Calculated properties

formula & case & method & remark & interaction energy at a separation of 0.4 Å [eV] & interaction energy at a separation of 0.45 Å [eV] & interaction energy at a separation of 0.5 Å [eV] & interaction energy at a separation of 0.6 Å [eV] & interaction energy at a separation of 0.7 Å [eV] & interaction energy at a separation of 0.8 Å [eV] \\
\hline
two-atom system of uncharged O and Co in free space & lowest state found, E(AB) − E(A) − E(B) & scalar-relativistic CCSD(T) & not checked against measurements & 867.0 & 602.3 & 420.4 & 213.5 & 115.2 & 65.22 \\